{"compound": "monoclinic HfO2", "space_group": "P21/c, No. 14", "system": "complex of S replacing O and Ti replacing Hf, charge -2, spin 1, on the O site with 3 Hf at a mean 2.08 Å, about C1 symmetry, nucleus: O with 3 Hf at 2.10 to 2.19 Å and 1 Ti at 2.28 Å, 2.28 Å from the atom with the most spin", "method": "PBEsol on HSE06 geometries", "remark": "the sign means little, as η is near 1", "nuclear quadrupole coupling constant of ¹⁷O [MHz]": -0.86}